First-principles data

## rutile GeO2 [P42/mnm], As on Ge's site next to a vacancy of O, charge -1
r2SCAN results
remark: such values missed their lab check
initial-state shift in O 1s core-electron binding energy (ΔCEBE) from its perfect-crystal value, for a single atom 3.5 Å from the defect center: -0.77 eV

## amorphous indium gallium oxide with an atomic In:Ga ratio of 1:2, Ga atom (with a share of the trapped electrons; neighbours O at 1.86, 1.91 and 2.28 Å; H at 1.79 Å; nearest metal Ga at 2.47 Å; 1.38 Å from the defect) at an O vacancy holding one H (charge -1; as H on metal; the missing O was bonded to 2 Ga; nearest metals Ga at 1.4 Å, Ga at 1.7 Å, Ga at 2.6 Å, In at 2.9 Å and In at 3.5 Å)
LAK ΔSCF on r²SCAN geometries results
remark: not checked against measurements; a learned potential made the glass; metals trap two of the electrons, and in HSE06 such forms are almost never as stable as charge +1; without the cell's charged background, about 0.2 eV higher per unit of positive charge
ΔBE(Ga 2p) relative to the Ga mean in the defect-free film: -0.64 eV

## amorphous In-Ga-Zn oxide (In:Ga:Zn = 3:1:1), O atom (bonded to 3 In; 2.44 Å from the defect) at interstitial H (charge -1; as H on metal; nearest metals Zn at 1.6 Å, In at 1.9 Å, In at 2.3 Å, Zn at 3.0 Å and Zn at 3.5 Å)
LAK on r²SCAN geometries results
remark: such values missed their lab check; a learned potential made the glass; usually not the lowest form at this charge
¹⁷O QCC (C_Q): 3.39 MHz

## bare Cu(100), ordered monolayer of the phosphonic acid C11H23O3P (R-PO(OH)2 → RPO3H* + ½ H2, R = undec-10-enyl), 3.94 molecules per nm², 1 per cell
rev-vdW-DF2 results
remark: this kind of calculation missed its lab check; such changes were mostly too negative
change in work function after coating (Δφ): -1.10 eV

## AlRh [Pm-3m], antimony replacing aluminum (Sb_Al)
r2SCAN results
remark: not checked against measurements
solution energy of Sb relative to bulk Sb and bulk Al: 3.43 eV

## α-cristobalite SiO2(101) with 4.9 OCH3 per nm², etch step (*O)3Si(OCH3) + HF(g) + HF(g) → (*O)2SiF(OCH3) + *OH + HF(g) (HF breaking the Si-O back bond, with a second HF as the proton's relay), 1.63 nm² cell
RPBE//r²SCAN+rVV10 results
remark: not checked against measurements
combined adsorption energy E_ads of both molecules in the pre-reaction complex (negative if favourable): -0.48 eV
overall reaction energy (isolated reactants to isolated products): 1.23 eV
reaction energy from separated reactants to separated products at the most favorable site found: 0.22 eV
energy of the adsorbed products relative to the separated reactants: 1.07 eV

## the gas-phase dissociative electron attachment e⁻ + ZrCl2(OMe)2 → ZrCl(OMe)2 + Cl⁻
CCSD(T)//ωB97X-D3(BJ) results
remark: not checked against measurements
reaction threshold energy from thermochemistry at 0 K: 1.57 eV

## (1-102) face of alpha-phase Al2O3, hydroxylated to 4.1 terminally bound and 4.1 bridge-bonded OH per nm², Cl atom (bonded to Al of the surface; accepting 2 H bonds from O) of reacted SiH2Cl2 (split into ClH2Si (on O) and Cl (on Al)), surface concentration Γ = 0.82 nm⁻²
HSE06 ΔSCF on r²SCAN+rVV10 geometries results
remark: its lab check passed, but had no case like this; other products may be lower
Cl 2p3/2 BE (vs. E_vac of the adsorbate-free surface, one-point calibration to experiment): 203.86 eV

## bare GaP(110) surface, etch step CHF3(g) → CHF2 (on 1 P) + F (on 1 Ga) (CHF3 breaking its C-F bond), periodic surface cell, 1.25 nm² in area
r²SCAN+rVV10 results
remark: not checked against measurements
ΔE‡ relative to the adsorbed state: 1.19 eV
saddle-point energy relative to the separated reactants: 0.86 eV
backward reaction barrier: 1.86 eV
Ea,overall (largest rise from any state to a later one): 1.19 eV

## clean (111) surface of silicon in its 2×2 adatom reconstruction, reaction B(CH3)3(g) → B(CH3)2* + CH3* (dissociative adsorption; B(CH3)2 goes to the Si rest atom and CH3 to the Si adatom) at an adatom and the nearest rest atom (bare Si and bare Si), slab model with a 1.54 nm² lateral cell
rev-vdW-DF2//r²SCAN+rVV10 results
remark: not checked against measurements
ΔE_ads before reaction (negative if bound): -0.67 eV
reaction energy from separated reactants to product: -1.54 eV

## hydroxylated anatase TiO2 (001) facet with 4.7 singly coordinated OH groups per nm², F atom (bonded to B; one of 3 alike) of intact adsorbed BF3, surface concentration Γ = 0.78 nm⁻²
r²SCAN ΔSCF on r²SCAN+rVV10 geometries results
remark: not checked against measurements; the real surface's full reconstruction is left out
chemical shift ΔEb of the fluorine 1s binding energy relative to fluorine bonded to boron in BF3 vapour: -3.72 eV
initial-state contribution to the F 1s core-level shift relative to F bonded to B in gas-phase BF3: -1.99 eV
screening contribution to the F 1s binding energy shift with respect to F bound to B in gaseous BF3: -1.73 eV

## gaseous VOF3, name: trifluorooxovanadium
G0W0@ωB97X-D3(BJ)//ωB97X-D3(BJ) results
remark: not checked against measurements
ionisation energy of occupied level 7, counted from the highest, degenerate levels grouped: 17.4 eV
ionisation energy of occupied level 8, counted from the highest, degenerate levels grouped: 30.2 eV
ionisation energy of occupied level 9, counted from the highest, degenerate levels grouped: 37.0 eV

## isolated Br atom on free-standing pristine single-layer 1H-MoS2
HSE06-D3(BJ) on r²SCAN+rVV10 geometries results
remark: r2SCAN+rVV10 missed the one such barrier measured; bonds of the sheet break open; new bonds form within the sheet; the top may be in a higher spin state; partly strain, at r2SCAN+rVV10's lattice constant
TS energy for crossing the sheet (free-atom reference): 7.47 eV
through-sheet TS energy relative to ½ Br2: 8.62 eV

## amorphous InGaZnO4 quenched at 3 K/ps, In atom (bonded to 5 O at 2.05 to 2.36 Å), pristine structure from quench run 6
HSE06 on r²SCAN geometries results
remark: such values missed their lab check, which had only other elements; a learned potential made the glass
¹¹⁵In NQCC (C_Q): 210 MHz

## amorphous indium gallium oxide with an atomic In:Ga ratio of 1:1, O atom (bonded to 2 In and 1 Ga; 3.40 Å from the defect) at interstitial H (charge +1; as a hydroxyl; nearest metals In at 2.7 Å, In at 2.7 Å, In at 2.8 Å, Ga at 3.0 Å and Ga at 3.4 Å)
r2SCAN results
remark: not checked against measurements; a learned potential made the glass; without the cell's charged background, about 0.2 eV higher per unit of positive charge; with the core hole its sign may differ
O 1s XPS binding energy shift (initial-state approximation) referenced to the mean of all O sites in the defect-free film: -0.05 eV
O 1s binding energy shift in the initial-state approximation, relative to the same atom without the defect: 0.19 eV

## amorphous In-Ga-Zn oxide (In:Ga:Zn = 2:3:1), In atom (bonded to 5 O; 3.27 Å from the defect) at an O vacancy holding two H (charge +2; as one H on metal and a hydroxyl; the missing O was bonded to 2 In and 1 Ga; nearest metals Ga at 1.8 Å, In at 2.1 Å, In at 2.5 Å, Ga at 2.9 Å and Zn at 3.1 Å)
r2SCAN results
remark: not checked against measurements; a learned potential made the glass; without the cell's charged background, about 0.2 eV higher per unit of positive charge; with the core hole its sign may differ
In 1s XPS binding energy shift (initial-state approximation) referenced to the mean of all In sites in the defect-free film: 0.25 eV
In 1s binding energy shift in the initial-state approximation, relative to the same atom without the defect: 0.19 eV

## gas-phase ligand exchange Ru(dmpd)2 + AlCl3 → Ru(dmpd)Cl + Al(dmpd)Cl2, dmpd: 2,4-dimethylpentadienyl
ωB97X-D3(BJ) results
d(Al–C) of the new bond in the second product: 1.99 Å
MBO(Al–C) for the new bond in the second product: 1.73
partial atomic charge of aluminum in the second product (Hirshfeld method): 0.40 e

## clean InAs(001)-β2(2×4), reaction Sb(CH3)3(g) → Sb(CH3)2* + CH3* (dissociative adsorption) at the two atoms of one dimer (bare As and bare As), the dimer is a top one, 2.96 nm² cell
rev-vdW-DF2//r²SCAN+rVV10 results
remark: not checked against measurements; the adsorbed state is at another site
ΔE_ads before reaction (negative if bound): -0.86 eV

## La2Si2O7 (amorphous), reaction Si-O + H2S → Si-SH + H-O of one molecule with one Si-O bond, site selected as typical, Si–O distance 1.66 Å, first shell of 4 O for the attacked Si and 2 Si for the leaving O, Si–O–Si = 118°
rev-vdW-DF2 on r²SCAN+rVV10 geometries results
remark: barely checked against measurements; a learned potential made the glass; other bonds change too; probably about 0.2 eV too low, to judge by coupled cluster on molecules; the search is unsure in glasses with a metal; the highest of 2 saddles; includes the molecule's move from another atom, where it may react more easily; a higher saddle may lie on the way
reaction barrier measured from the molecule's most stable state beside the bond: 0.85 eV

## amorphous multicomponent oxide with In, Ga and Zn cations in a mole ratio of 1:1:2, O atom (bonded to 2 In and 1 Ga; 3.75 Å from the defect) at an O vacancy with one H 4.3 Å away (charge -1; as H on metal; the missing O was bonded to 2 In and 2 Zn; the metals nearest to the vacant site are In at 1.7 Å, Zn at 1.9 Å, Zn at 2.0 Å, Zn at 2.6 Å and Zn at 3.3 Å)
HSE06 on r²SCAN geometries results
remark: such values missed their lab check; a learned potential made the glass; it may ionize in a larger cell; metals trap two of the electrons, and in HSE06 such forms are almost never as stable as charge +1; includes a lasting rearrangement of the glass
¹⁷O QCC (C_Q): 3.83 MHz

## TiSi [Pnma], interstitial argon (Ar_i), argon in its most stable position, adjacent to 3 Ti and 1 Si, with off-site displacement of host Si
r2SCAN results
remark: rough, from a coarse k-mesh
relaxation volume ΔV_rel: 29.1 Å^3

## reaction Ti(N(CH3)2)2(NH3)(Cp)* → Ti(N(CH3)2)(NH3)(Cp)* + N(CH3)2* on N/Ti-terminated TiN(100)
optB88-vdW//rev-vdW-DF2 results
remark: the same calculation in rev-vdW-DF2 missed its lab check; the barrier may be too low, as DFT didn't follow the whole path
energy barrier for the surface reaction from the adsorbed initial state: 0.54 eV

## amorphous In-Zn oxide (In:Zn = 5:1), In atom (bonded to 4 O and 1 H; to 5 O without the defect; 2.17 Å from the defect) at interstitial H (charge -1; as H on metal; nearest metals Zn at 1.7 Å, In at 2.2 Å, In at 2.4 Å, Zn at 3.1 Å and In at 3.1 Å)
r2SCAN results
remark: not checked against measurements; a learned potential made the glass; usually not the lowest form at this charge; includes a lasting rearrangement of the glass; without the cell's charged background, about 0.2 eV higher per unit of positive charge; with the core hole its sign may differ
In 1s XPS binding energy shift (initial-state approximation) referenced to the mean of all In sites in the defect-free film: -0.38 eV
In 1s binding energy shift in the initial-state approximation, relative to the same atom without the defect: 0.14 eV

## GeCl4 + Ga(CH3)3 → GeCl3CH3 + Ga(CH3)2Cl (gas-phase ligand exchange)
ωB97M-V//ωB97X-D3(BJ) results
Eckart tunneling coefficient of the highest-lying transition state at 100 °C: 1
Eckart tunneling coefficient of the highest-lying transition state at 200 °C: 1
Eckart tunneling coefficient of the highest-lying transition state at 300 °C: 1
Eckart tunneling coefficient of the highest-lying transition state at 400 °C: 1

## Si3H8* → SiH3SiH2SiH2* + H* on NbSi2(10-12), Si-terminated, 7.8 CH3O nm⁻² precoverage, slab area 1.53 × 10⁻¹⁴ cm² per cell
RPBE//rev-vdW-DF2 results
remark: the barrier may be too high, as the path starts above the reactants' lowest state; the surface itself rearranges; the layer rearranges into a higher form than its reference, and a lower one may exist; it binds differently on the clean surface
ΔΔE_TS (covered − clean, each vs. gas phase): 3.10 eV

## m-phase HfO2 (P21/c), Mg dopant at 3.12% of cation sites, O vacancies at 1.56% (charge-compensating) and 1.56% (uncompensated) of O sites, relaxed lattice parameters and positions (zero stress), one Hf31MgO62 SQS, no configurational averaging
r2SCAN results
remark: not checked against measurements
minimum pseudocubic lattice parameter: 5.115 Å
intermediate pseudocubic lattice parameter: 5.170 Å
longest cell edge in the pseudocubic setting: 5.287 Å

## Si2N2O [Cmc21], F on O's site next to F on O's site, in its lowest form at each charge
DD-r²SCAN results
remark: the pair may not be bound; not checked against measurements
lowest principal value of the force dipole tensor at defect charge q = -2, Fermi level at the top of the valence band (positive when it dilates the crystal): -21.5 eV
middle eigenvalue of the elastic dipole tensor, charge state -2, EF at the valence band maximum (positive for lattice expansion): -3.9 eV
P1 in the -2 charge state for EF = Ev (elastic dipole principal values ordered P1 ≥ P2 ≥ P3, positive for dilatation of the crystal): 0.7 eV

## rhombohedral perovskite AlLaO3, chromium replacing aluminum (Cr_Al), global-minimum configuration found for each charge state
HSE06 results
remark: rough, as the host's stress is far from linear; not checked against measurements
pressure coefficient of the energy separation from the VBM up to the (+1/0) level: 16 meV/GPa
linear pressure coefficient of E_CBM − ε(+1/0): -25 meV/GPa

## amorphous Ga2O3 containing an H_i defect, Fermi level at the conduction band edge, relative to ½H2
HSE06 results
remark: a learned potential made the glass; the activation energy is too high, to judge by measurements
standard deviation across samples of the minimum formation energy plus long-range diffusion barrier, charge +1: 0.13 eV

## amorphous gallium zinc oxide with an atomic Ga:Zn ratio of 1:1, O atom (bonded to 2 Ga and 1 Zn at 1.83 to 1.95 Å), pristine structure from quench run 8
HSE06 on r²SCAN geometries results
remark: such values missed their lab check; a learned potential made the glass
¹⁷O QCC (C_Q): 5.80 MHz

## parallel bilayer of H-WTe2 on GaS midway between AbbA BcB and AbbA CaC stacking, site order bottom to top, uppercase = anion, coherently strained layers
rev-vdW-DF2 results
remark: not checked against measurements; sensitive to the choice of valence shells
energy relative to AbbA BcB stacking: 7.81 meV per unit cell
interlayer distance between facing atomic planes: 3.433 Å

## zinc-blende SiC, gold replacing silicon (Au_Si), 3C polytype, charge +2, spin 1/2, about C3v symmetry, nucleus: C with 3 Si at 1.88 to 1.91 Å and 1 Au at 2.09 Å, 3.45 Å from the atom with the most spin, mean of 3 alike
HSE06 results
isotropic ¹³C hyperfine coupling constant: 3.07 MHz
b(¹³C) (where A∥ = a + 2b): 7.66 MHz
integrated spin magnetization in the atom's Voronoi volume: 0.063 electrons
PAW-sphere s spin population of the atom: 0.001 electrons
integrated p spin density inside the atomic PAW sphere: 0.032 electrons